Calculated properties

Crystal, Symmetry, Functional, Result
monoclinic Cu₃PSe₃S, "Cm, monoclinic", r²SCAN, closest P–S contact distance 2.12 Å; closest Cu–S contact distance 2.25 Å; closest P–Se contact distance 2.27 Å
cubic Cu₆MgO₈, "Fm3̄m, cubic", r²SCAN, closest Cu–O contact distance 1.88 Å; closest Mg–O contact distance 2.20 Å
Ba2TaO4, I4/mmm, r²SCAN, closest Ta–O contact distance 2.02 Å; closest Ba–O contact distance 2.69 Å
trigonal KPa(AsO₄)₂, "P3̄m1, trigonal", r²SCAN, closest As–O contact distance 1.62 Å; closest Pa–O contact distance 2.15 Å; closest K–O contact distance 2.97 Å
orthorhombic LaTaON₂, "Fmmm, orthorhombic", r²SCAN, closest Ta–O contact distance 2.04 Å; closest Ta–N contact distance 2.06 Å; closest La–N contact distance 2.53 Å
monoclinic GaAl₂Te₃, "C2/m, monoclinic", r²SCAN+rVV10, closest Ga–Al contact distance 2.47 Å; Al–Al nearest-neighbor distance 2.55 Å; closest Al–Te contact distance 2.65 Å
monoclinic EuCu₂Sn₂, "C2/m, monoclinic", r²SCAN, Cu–Cu nearest-neighbor distance 2.58 Å; closest Cu–Sn contact distance 2.59 Å; closest Eu–Cu contact distance 3.15 Å
orthorhombic W₂C, "Pnnm, orthorhombic", r²SCAN, closest W–C contact distance 2.11 Å
monoclinic IrPSeS₃, "C2/m, monoclinic", r²SCAN+rVV10, closest P–S contact distance 2.03 Å; closest P–Se contact distance 2.28 Å; closest Ir–S contact distance 2.38 Å
cubic SrHfO₃, -, r²SCAN, closest Hf–O contact distance 2.06 Å; closest Sr–O contact distance 2.91 Å
tetragonal ordered MgTe₀.₂Se₀.₈, "I4̄m2, tetragonal", r²SCAN+rVV10, closest Mg–Se contact distance 2.58 Å; closest Mg–Te contact distance 2.75 Å
orthorhombic RbSH·H₂O, "Cmc2₁, orthorhombic", r²SCAN+rVV10, closest O–H contact distance 0.99 Å; closest H–S contact distance 1.34 Å; closest Rb–O contact distance 3.01 Å